{"formula": "Ba₃ZrIr₂O₉", "sg": "P6₃/mmc, hexagonal", "xc": "HSE06", "high-frequency dielectric constant": 5.55, "refractive index": 2.36, "refractive index anisotropy (Δn)": 0.405, "below-gap reflectance": 0.163, "electronic polarisability [Å³ per formula unit]": 30.1}
{"formula": "CaCuO₂", "sg": "Cmmm, orthorhombic", "xc": "r2SCAN", "isochoric specific heat capacity (298 K) [J/g·K]": 0.609}
{"formula": "ordered CdTe₀.₂S₀.₈", "sg": "R3m, rhombohedral", "case": "positive charge carriers (holes)", "xc": "HSE06 + spin-orbit coupling", "Seebeck coefficient at room temperature and a carrier concentration of 1e+18 cm⁻³ [μV/K]": 389, "Seebeck coefficient at room temperature and a carrier concentration of 1e+19 cm⁻³ [μV/K]": 192, "Seebeck coefficient at room temperature and a carrier concentration of 1e+20 cm⁻³ [μV/K]": 37}
{"formula": "magnesium tetrafluoroborate (Mg(BF₄)₂)", "sg": "C2/m, monoclinic", "case": "positive charge carriers (holes)", "xc": "r2SCAN + spin-orbit coupling", "remark": "The holes are so heavy that they may hop rather than move in bands, which the calculation assumes", "Seebeck coefficient at room temperature and a carrier concentration of 1e+18 cm⁻³ [μV/K]": 796, "Seebeck coefficient at room temperature and a carrier concentration of 1e+19 cm⁻³ [μV/K]": 598, "Seebeck coefficient at room temperature and a carrier concentration of 1e+20 cm⁻³ [μV/K]": 400, "Seebeck coefficient at room temperature and a carrier concentration of 1e+21 cm⁻³ [μV/K]": 200}
{"formula": "Er₂O₂(CN₂)", "sg": "P3̄m1, trigonal", "xc": "r2SCAN", "high-frequency dielectric constant": 3.80, "phonon contribution to the static permittivity": 6.94, "refractive index": 1.95, "refractive index anisotropy (Δn)": 0.292, "below-gap reflectance": 0.104, "electronic polarisability [Å³ per formula unit]": 10.8}
{"formula": "KCuSe", "sg": "P6₃/mmc, hexagonal", "case": "temperature: 300 K", "xc": "r2SCAN", "median group velocity v_g of the heat carriers in the most thermally resistive direction [km s⁻¹]": 1.6, "median lifetime of the phonons responsible for heat conduction along the hardest heat-flow direction [ps]": 8.9}
{"formula": "lead(II) sulfide (PbS)", "sg": "P6₃mc, hexagonal", "xc": "r2SCAN+rVV10", "rms displacement of Pb along c at 298 K [angstrom]": 0.124, "rms vibrational amplitude of lead in a direction perpendicular to c at 298 K [angstrom]": 0.128, "rms displacement of S along c at 298 K [angstrom]": 0.133, "rms vibrational amplitude of sulfur in a direction perpendicular to c at 298 K [angstrom]": 0.123}
{"formula": "YAsSe", "sg": "Pnma, orthorhombic", "case": "positive charge carriers (holes)", "xc": "HSE06 + spin-orbit coupling", "maximum S²σ/τ at room temperature [×10¹⁰ W/(m K² s)]": 11, "maximum S²σ/τ at 600 K [×10¹⁰ W/(m K² s)]": 31, "maximum S²σ/τ at 900 K [×10¹⁰ W/(m K² s)]": 48}